Co2AuSn (space group P4/mmm) ((100) plane strained biaxially by +1%) was studied in PBEsol+SOC, where its density of states within about 0.2 eV of the Fermi energy equals 0.838 states/eV per atom, its maximum spin magnetic moment on a single atom equals 0.660 Bohr magnetons and its maximum magnitude of the site-projected orbital moment equals 0.029 Bohr magnetons.
Within r²SCAN+SOC, SrCu2GeSb2 (space group P-3m1) (fixed SrCu2SnSb2 cell) is found to have a density of states within about 0.2 eV of the Fermi energy of 0.152 states/eV per atom.
Within r²SCAN, Zr5NbSi4 (space group P4/m) is found to have a density of states within about 0.2 eV of the Fermi energy of 0.596 states/eV per atom.
BiMoN2 (space group R-3m) was studied in mBEEF, where its density of states within about 0.2 eV of the Fermi energy equals 0.742 states/eV per atom and its mean Fermi velocity ⟨v_F⟩ equals 4.076 10⁵ m/s.
Sc2Cu2Al2InSn (space group Cmmm) ((100) plane strained biaxially by +1.5%) was studied in mBEEF, where its density of states within about 0.2 eV of the Fermi energy equals 0.429 states/eV per atom.
Na2WF6 (space group Immm) was studied in r²SCAN, where its density of states within about 0.2 eV of the Fermi energy equals 0.994 states/eV per atom, its modulus of rigidity (Hill average) equals 36.51 GPa, its polycrystalline Young's modulus (Hill) equals 92.74 GPa, its Poisson's ratio (Voigt–Reuss–Hill average) equals 0.270, its speed of sound (longitudinal, polycrystalline) equals 4.662 km/s and its S-wave velocity of the polycrystalline material equals 2.616 km/s.
Sc3RhCu2Al3 (space group P-62m) was studied in GGA-PBEsol, where its density of states within about 0.2 eV of the Fermi energy equals 0.827 states/eV per atom.
Within GGA-PBEsol, Ti2W5 (space group C2/m) is found to have a density of states within about 0.2 eV of the Fermi energy of 0.791 states/eV per atom.
Within DFT-LDA, NiAl4 (space group I4/m) ((001) plane strained biaxially by -1.2%) is found to have a density of states within about 0.2 eV of the Fermi energy of 0.403 states/eV per atom.
Within PBEsol+SOC, Sr2ScPt4Ga3 (space group P-4m2) is found to have a density of states within about 0.2 eV of the Fermi energy of 0.466 states/eV per atom.
Pt2Ni2Ge3Si (space group Pm) was studied in WC, where its density of states within about 0.2 eV of the Fermi energy equals 0.361 states/eV per atom.
Within HSE, Fe4Ga3Ge (space group R3) is found to have a density of states within about 0.2 eV of the Fermi energy of 0.292 states/eV per atom, a spin polarization ratio near the Fermi energy of -19.32 % and a maximum spin magnetic moment on a single atom of 2.695 Bohr magnetons.
Within GGA-PBEsol, Nb3Ru4In (space group R-3m) is found to have a density of states within about 0.2 eV of the Fermi energy of 1.009 states/eV per atom, a modulus of rigidity (Hill average) of 37.63 GPa, a polycrystalline Young's modulus (Hill) of 107.1 GPa, an elastic stiffness c11 of 337.4 GPa, an elastic stiffness c12 of 195.1 GPa and an elastic stiffness c13 of 171.1 GPa.
Within TM, Fe3CoPt2 (space group P2/m) ((010) plane strained biaxially by -1.2%) is found to have a density of states within about 0.2 eV of the Fermi energy of 0.502 states/eV per atom, a spin polarization ratio near the Fermi energy of -38.36 % and a maximum spin magnetic moment on a single atom of 2.871 Bohr magnetons.
Ni6In (space group R-3) was studied in GGA-PBEsol, where its density of states within about 0.2 eV of the Fermi energy equals 1.564 states/eV per atom, its spin polarization ratio near the Fermi energy equals -58.57 % and its maximum spin magnetic moment on a single atom equals 0.397 Bohr magnetons.
FePt3 (space group R-3m) was studied in r²SCAN, where its density of states within about 0.2 eV of the Fermi energy equals 0.839 states/eV per atom, its mean Fermi velocity ⟨v_F⟩ equals 4.857 10⁵ m/s, its spin polarization ratio near the Fermi energy equals -20.43 %, its modulus of rigidity (Hill average) equals 77.57 GPa, its polycrystalline Young's modulus (Hill) equals 210.1 GPa and its elastic stiffness c11 equals 380.8 GPa.
Zr2CrAg (space group P4/mmm) ((001) plane strained biaxially by +2%) was studied in vdW-DF-cx, where its density of states within about 0.2 eV of the Fermi energy equals 1.068 states/eV per atom and its mean Fermi velocity ⟨v_F⟩ equals 2.923 10⁵ m/s.
Within GW (G0W0@PBEsol), TiCo (space group Pm-3m) is found to have a density of states within about 0.2 eV of the Fermi energy of 0.660 states/eV per atom and a spin polarization ratio near the Fermi energy of 67.70 %.
Within SOGGA, Sc2Mn2Ga2C (space group C2/m) is found to have a density of states within about 0.2 eV of the Fermi energy of 0.611 states/eV per atom.
rock-salt ScSe ((111) plane strained biaxially by -4.5%) was studied in TASK, where its density of states within about 0.2 eV of the Fermi energy equals 0.522 states/eV per atom and its mean Fermi velocity ⟨v_F⟩ equals 6.902 10⁵ m/s.
Within r²SCAN, Sc4CoCu2Ga (space group R-3m) (-1.2% biaxial strain in the (10-10) plane) is found to have a density of states within about 0.2 eV of the Fermi energy of 0.582 states/eV per atom, an energy relative to the unstrained structure of 2.615 meV atom⁻¹ and a mean in-plane stress σ_∥ (positive = tensile) of -2.080 GPa.
TiTaCo4Pt2 (space group Pmm2) was studied in DFT-LDA, where its density of states within about 0.2 eV of the Fermi energy equals 0.942 states/eV per atom and its maximum spin magnetic moment on a single atom equals 0.000 Bohr magnetons.
SrCaIrPtSn4 (space group Amm2) ((001) plane strained biaxially by -0.5%) was studied in HSE, where its density of states within about 0.2 eV of the Fermi energy equals 0.299 states/eV per atom, its energy relative to the unstrained structure equals 0.693 meV atom⁻¹ and its mean in-plane stress σ_∥ (positive = tensile) equals -0.998 GPa.
hcp Cd (space group P63/mmc) (external pressure of 3 GPa) was studied in GGA-PBEsol, where its density of states within about 0.2 eV of the Fermi energy equals 0.252 states/eV per atom.
YPtAu4 (space group F-43m) was studied in HSE, where its density of states within about 0.2 eV of the Fermi energy equals 0.492 states/eV per atom.
Y2AuPd3 (space group P4mm) (+1.5% strain along [100], no Poisson relaxation) was studied in r²SCAN+SOC (remark: doubtful), where its density of states within about 0.2 eV of the Fermi energy equals 0.400 states/eV per atom.
Hf4Ru3Zn (space group P4/mmm) (external pressure of 6 GPa) was studied in r²SCAN, where its density of states within about 0.2 eV of the Fermi energy equals 0.215 states/eV per atom.
Within r²SCAN, ScBi2Te4 (space group R-3m) is found to have a density of states within about 0.2 eV of the Fermi energy of 0.631 states/eV per atom.
Ba2OsP2 (space group I4/mmm) was studied in AM05, where its density of states within about 0.2 eV of the Fermi energy equals 0.521 states/eV per atom, its spin polarization ratio near the Fermi energy equals -31.62 % and its maximum spin magnetic moment on a single atom equals 0.174 Bohr magnetons.
Within r²SCAN, Sc3MoCo4 (space group P4/mmm) is found to have a density of states within about 0.2 eV of the Fermi energy of 0.421 states/eV per atom, a spin polarization ratio near the Fermi energy of 52.16 % and a maximum spin magnetic moment on a single atom of 1.534 Bohr magnetons.
Within GGA-PBEsol, Cr3Ge (space group Fm-3m) (-0.5% biaxial strain in the (111) plane) is found to have a density of states within about 0.2 eV of the Fermi energy of 0.877 states/eV per atom, a mean Fermi velocity ⟨v_F⟩ of 2.288 10⁵ m/s, a spin polarization ratio near the Fermi energy of -29.62 %, a maximum spin magnetic moment on a single atom of 1.275 Bohr magnetons, a MAE per atom (> 0 for easy axis) of 0.000 meV atom⁻¹ and an E_MCA/V (easy axis positive) of -0.003 MJ/m³.
Within r²SCAN, TaCo2Al5 (space group I4/mmm) (at 1.5 GPa) is found to have a density of states within about 0.2 eV of the Fermi energy of 0.158 states/eV per atom.